In experiments on unstrained AlN (wurtzite, P63mc), the band gap is 6.23 eV. HSE06@PBE gives wurtzite aluminium nitride (-1.5% equibiaxial strain in (0001), other strain components zero) a theoretical E<sub>g</sub> of 5.76 eV.
DFT (PBEsol) predicts that Ta<sub>2</sub>WMo<sub>2</sub> (space group I4mm, No. 107) (+1.5% equibiaxial strain in (001), other strain components zero) has a mean density of states in a window of roughly ±0.2 eV centred on E<sub>F</sub> of 0.522 states/eV per atom, a strain energy of 12.31 meV per atom and a mean in-plane stress σ<sub>∥</sub> (positive = tensile) of 8.607 GPa.
PET-OMat-S (machine-learned potential) predicts that Nd<sub>2</sub>Li<sub>3</sub>Ag (space group R-3m, No. 166) has a volume of 23.2 Å3/atom.
DFT (r2SCAN) predicts that MgZnO<sub>2</sub> (space group Cm, No. 8) ([010] axis strained uniaxially by +1.2%) has a longest Zn–X distance (X = first-shell neighbor) of 1.991 angstrom and an average lateral strain of -0.436 %.
SevenNet-0 (machine-learned potential) predicts that Sc<sub>4</sub>AlN<sub>5</sub> (space group I4/mmm, No. 139) (remark: without LO-TO splitting) has a highest optical phonon frequency at Γ of 731 cm^-1.
DFT (PBEsol) gives L10 MnGa (space group P4/mmm, No. 123) ((100)-layered antiferromagnetic order) a volume of 12.9 Å3/atom.
DFT (PBE) gives KLaSn<sub>2</sub>O<sub>6</sub> (space group P4/mmm, No. 123) (remark: doubtful) a hole eff. mass (directional harmonic avg.) of 2.098 m0.
DFT (LDA) gives a sheet of Bi2Sb2SeTe5 a theoretical minimum direct energy gap of 1.013 eV.
MACE-MPA-0 (machine-learned potential) gives β-carborundum (remark: doubtful: it includes the strain energy of another functional's geometry) a ΔE relative to P3m1 of -787.3 meV per atom.
rSCAN predicts that WAl (space group P-6m2) (on the lattice of TiAl) has a mean density of states in a window of roughly ±0.2 eV centred on E<sub>F</sub> of 0.570 states/eV per atom and a mean Fermi velocity ⟨v<sub>F</sub>⟩ of 6.541 10⁵ m/s.
MACE-MPA-0 (machine-learned potential) gives Ge<sub>5</sub>SnSiC<sub>5</sub> (space group Pm, No. 6) ([010] axis strained uniaxially by -1%) a strain energy of 0.557 meV per atom and a σ (uniaxial, tension positive) of -1.263 GPa.
PBE+D3(BJ) predicts that HfTiPtSe<sub>6</sub> (space group P3m1, No. 156) has a theoretical E<sub>g</sub> of 0.00 eV.
BLYP predicts that VTaO4 (space group Cmc21) has an electron effective mass m* of 1.42 m0.
DFT (r2SCAN) gives ScAl<sub>2</sub>B<sub>5</sub>As<sub>8</sub> (space group Cm, No. 8) a formation enthalpy of -0.05 eV/atom.
rev-vdW-DF2 gives LiAuTaCl<sub>6</sub> (space group R3, No. 146) ([1-100] axis strained uniaxially by -1%) a volume of 23.0 Å3/atom.
DFT (r2SCAN) gives Mg<sub>5</sub>Se<sub>4</sub>Te (space group I-4m2, No. 119) a hole eff. mass (directional harmonic avg.) of 0.725 m0.
PBE0@PBE predicts that a sheet of GaAlTe2 (-1.6% biaxial strain in its plane) has a theoretical E<sub>g</sub> of 3.02 eV.
PET-OMat-S (machine-learned potential) predicts that Sc<sub>6</sub>Lu<sub>2</sub>CN (space group Fm-3m, No. 225) has a VRH shear modulus G of 29.32 GPa, a Hill-averaged Young's modulus of 78.13 GPa, a C11 of 106.9 GPa, a C12 of 63.14 GPa and a C44 of 35.67 GPa.
DFT (PBE) gives Lu<sub>5</sub>Co<sub>2</sub>In<sub>4</sub> (space group Pbam, No. 55) a volume of 22.1 Å3/atom.
DFT (LDA) gives HfSiC<sub>2</sub> (space group Pm, No. 6) a theoretical E<sub>g</sub> of 0.25 eV.
PET-OMAD-S (machine-learned potential) predicts that Zr<sub>2</sub>Ti<sub>4</sub>NbN<sub>7</sub> (space group R-3m, No. 166) ((0001) biaxial strain, ε = +1.5%) has a strain energy of 4.943 meV per atom and a mean in-plane stress σ<sub>∥</sub> (positive = tensile) of 5.178 GPa.
PET-OMat-S (machine-learned potential) predicts that MnCu<sub>2</sub>Al Heusler alloy (space group Fm-3m, No. 225) (remark: without LO-TO splitting) has a highest optical phonon frequency at Γ of 276 cm^-1.
DFT (r2SCAN) gives L12 PtAu<sub>3</sub> (space group Pm-3m, No. 221) a compression modulus of 178 GPa.
MACE-MPA-0 (machine-learned potential) predicts that Fe<sub>2</sub>Pt<sub>2</sub>Co<sub>3</sub> (space group I4/mmm, No. 139) ((100) biaxial strain, ε = +3%) has a volume of 13.4 Å3/atom.